Task: estimate the binary-encounter-Bethe (BEB) theory on G0W0 levels//ωB97X-D3(BJ) result for gaseous SiH2(C2H4) (name: (ethylene)dihydridosilicon) (remark: not checked against measurements).
Answer: total electron impact ionisation cross-section at 10 eV 0.108 Å², total electron impact ionisation cross-section at 12 eV 0.608 Å², total electron impact ionisation cross-section at 15 eV 1.82 Å², total electron impact ionisation cross-section at 20 eV 4.22 Å², total electron impact ionisation cross-section at 30 eV 7.55 Å² and total electron impact ionisation cross-section at 50 eV 9.85 Å²

Q: What does r2SCAN+rVV10//rev-vdW-DF2 give for atomic Cl adsorbed on Ni-terminated δ-Ni2Si(100) (axes b < a < c) precovered with 3.8 N(CH3)2 per nm² (1.05 nm² cell) (remark: the same calculation in rev-vdW-DF2 missed its lab check on clean surfaces; may include the slab's own magnetism; the layer rearranges into a higher form than its reference, and a lower one may exist)?
A: The adsorption energy, with more negative values meaning stronger binding is -3.52 eV and the coverage-induced change in adsorption energy from the clean surface (positive if weaker) is 0.16 eV.

Task: estimate the PBEsol on rescaled r2SCAN geometries result for a substrate-free layer, 1.83 nm thick, parallel to the (112) plane of tetragonal Pt2Si (diplatinum silicide) (I4/mmm) (9 atomic layers, 300 K, current along [11-1]) (remark: not checked against measurements).
Answer: ballistic conductance per unit width at E − EF = -0.2 eV 11.9 G₀/nm, ballistic conductance per unit width at E − EF = -0.1 eV 12.4 G₀/nm, ballistic conductance per unit width at E − EF = +0.1 eV 13.2 G₀/nm and ballistic conductance per unit width at E − EF = +0.2 eV 13.4 G₀/nm

Task: estimate the rev-vdW-DF2//r2SCAN+rVV10 result for the reaction Al(NH3)* + NH3(g) → Al(NH3)2* at a top Al atom (originally bonded to 6 F) on α-AlF3(01-12) at its sixfold-coordinated site (1.92 nm² cell) (remark: not checked against measurements; a state may be metastable).
Answer: reaction energy ΔE for taking up the ligand -0.12 eV

Q: What does harmonic transition-state theory on rev-vdW-DF2 give for N2O* → NO* + N* on EtCp-precovered Mo(110) (2.3 EtCp/nm²) (1.75 nm² cell) (remark: this method missed its lab check on clean surfaces' barriers; an adsorbed state may be short-lived; it may split as it lands)?
A: The log10 k_fwd (s⁻¹) at 200 °C is 7.5, the log10 k_fwd (s⁻¹) at 300 °C is 8.5 and the log10 k_fwd (s⁻¹) at 400 °C is 9.2.

Q: What does HSE06-D3(BJ)//r2SCAN+rVV10 give for the reaction Ag(HCOO)* → Ag vacancy + Ag(HCOO)(g) at a top Ag atom (originally bonded to 4 Cl) on (100) facet of AgCl (1.81 nm² cell) (remark: not checked against measurements; the whole slab distorted, so it may not be the real surface)?
A: The energy required for desorption of the etch product is 2.57 eV.

Q: What does rev-vdW-DF2//r2SCAN+rVV10 give for the etch step *Al + *OH + HF(g) → *Al-F + H2O(g) (HF turning OH into H2O; once the site has reacted with 1 HF) on adsorbate-free (1-102) surface of alpha-phase Al2O3 (1.22 nm² cell) (remark: not checked against measurements)?
A: The adsorption energy E_ads before reaction (negative = exothermic) is -1.33 eV, the reaction energy ΔEr (free reactants → free products) is 1.64 eV and the adsorbed product complex energy with respect to the isolated reactants is -0.58 eV.

Q: What does ωB97M-V without VV10//ωB97X-D3(BJ) give for gaseous Sn(hmds)(OH) (name: (bis(trimethylsilyl)amido)(hydroxo)tin)?
A: The μ is 1.88 D.